DFT results

PBE+U predicts that BST50 (R3m, #160) (remark: doubtful) has a hole mass (harmonic mean over directions) of 1.329 m_e.

PBEsol predicts that CuAgAl$_2$Cl$_8$ (P$\bar{4}$, #81) (remark: doubtful) has a hole mass (harmonic mean over directions) of 5.887 m_e.

LDA gives Zr3Ge3N8 (C2) (+0.5% biaxial strain in the (100) plane) a hole mass (harmonic mean over directions) of 1.005 m_e.

PBE+D3(BJ) gives ZrSn3S4Se4 (P3m1) (+2.4% biaxial strain in the (0001) plane, other dimensions held) a hole mass (harmonic mean over directions) of 0.279 m_e, an energy relative to the unstrained cell of 11.08 meV/atom and a mean in-plane stress, positive in tension of 3.145 GPa.

PBE gives Zn$_4$Mg$_3$O$_7$ (R3m, #160) (+2% biaxial strain parallel to (11$\bar{2}$0), zero out-of-plane strain) a hole mass (harmonic mean over directions) of 0.728 m_e, an energy relative to the unstrained cell of 8.089 meV/atom and a mean in-plane stress, positive in tension of 5.301 GPa.

PBE predicts that a sheet of Pt$_3$SSe$_5$ (cell parameters taken from Sn$_3$SSe$_5$) has a hole mass (harmonic mean over directions) of 0.828 m_e.

revTPSS predicts that Al$_2$Ga$_2$InP$_5$ (Imm2, #44) has a hole mass (harmonic mean over directions) of 0.278 m_e.

PBEsol predicts that Ta$_2$ScLuO$_8$ (P2, #3) (-2.25% biaxial strain parallel to (001), zero out-of-plane strain) has a hole mass (harmonic mean over directions) of 2.241 m_e, an energy relative to the unstrained cell of 15.57 meV/atom and a mean in-plane stress, positive in tension of -9.017 GPa.